CaYSe₂ (#123) was studied in MACE-MPA-0 (machine-learned potential), where its bulk modulus equals 62 GPa.
Within MACE-MPA-0 (machine-learned potential), ZrTiPSe₂ (#10) (remark: doubtful: it includes the strain energy of another functional's geometry) is found to have a formation energy of -1.24 eV per atom.
AgIrZn₂ (#119) (on the lattice of MgIrZn2) was studied in r2SCAN meta-GGA, where its density of states within about 0.2 eV of the Fermi level equals 0.395 states/eV per atom, its mean Fermi velocity equals 6.569 10⁵ m/s, its Drude plasma energy (mean over directions) equals 5.756 eV, its Drude plasma energy (in the basal plane) equals 5.206 eV, its Drude plasma energy (along c) equals 6.724 eV and its resistivity times mean free path, ρλ (mean over directions) equals 10.44 10⁻¹⁶ Ω m².
LiBaSb (#129) was studied in r2SCAN meta-GGA, where its hole mass (harmonic mean over directions) equals 0.232 m_e.
Hf2MoAg (Fm-3m) was studied in GGA-PBEsol, where its elastic constant C44 equals 70.41 GPa, its Poisson's ratio (Hill average) equals 0.338, its longitudinal speed of sound in a polycrystal equals 4.292 km/s, its transverse speed of sound in a polycrystal equals 2.123 km/s and its elastic Debye temperature equals 269.9 K.
Sn₃ZnO₄ (#38) was studied in DSH, where its calculated smallest direct gap equals 3.099 eV.
BaIrGeO₆ (#149) was studied in HSE06 hybrid DFT (remark: not the ground state), where its elastic constant C44 equals 35.82 GPa, its largest spin moment on one atom equals 1.361 μB, its Poisson's ratio (Hill average) equals 0.317, its longitudinal speed of sound in a polycrystal equals 5.114 km/s, its transverse speed of sound in a polycrystal equals 2.646 km/s and its elastic Debye temperature equals 361.6 K.
MgHfAuZn (#216) was studied in DFT-LDA, where its elastic constant C44 equals 86.67 GPa, its Poisson's ratio (Hill average) equals 0.321, its longitudinal speed of sound in a polycrystal equals 4.249 km/s, its transverse speed of sound in a polycrystal equals 2.180 km/s and its elastic Debye temperature equals 284.5 K.